crystal  functional  Nb-Cl distance (reacting bond in the first reactant) [Å]  Nb-Cl Mayer bond order (reacting bond in the first reactant)  Hirshfeld charge on the Nb in the first reactant [e]  Ga-C distance (reacting bond in the second reactant) [Å]  Ga-C Mayer bond order (reacting bond in the second reactant)  Hirshfeld charge on the Ga in the second reactant [e]
ligand redistribution NbCl₅(g) + Ga(CH₃)₃(g) → Nb(CH₃)Cl₄(g) + Ga(CH₃)₂Cl(g)  ωB97X-D3(BJ)  2.30  1.13  0.74  1.97  1.03  0.52